Calculated properties

Si(111) with one F on each top Si atom, etch step (*Si)3Si• + NF3(g) → (*Si)3SiF + NF2(g) (the dangling bond taking F from NF3), lateral cell area of 1.15 nm² by r2SCAN+rVV10 → bond length of the newly formed Si–F bond in the product state 1.60 Å
a-SiO2 (4.1 Si-CH3/nm²), etch step (*O)2Si(CH3)2 + HF(g) → (*O)SiF(CH3)2 + *OH (HF breaking the Si-O back bond), cleavage of the 1.65 Å bond of the Si initially coordinated by O at 1.64 and 1.65 Å and C at 1.84 and 1.85 Å, cell area 1.45 nm² by r2SCAN+rVV10 (remark: may include the release of crowding strain; one patch of a glass that a learned potential made; one site of one small amorphous model) → d(Si–F) of the new bond in the product 1.63 Å, d(O–H) of the new bond in the product 0.97 Å